First-principles data

formula & space group & case & method & remark & result \\
\hline
TiNb2CN2 & I4/mmm & (110) surface, 6.5 Å film & rev-vdW-DF2 & doubtful: it includes the strain energy of another functional's geometry & surface energy per unit area 1.8 J m⁻² \\
(010) Al1 Ni2 P1 surface & P21/c, #14 & 8.2 Å thick & HISS & - & computed band-gap energy 0.0 eV \\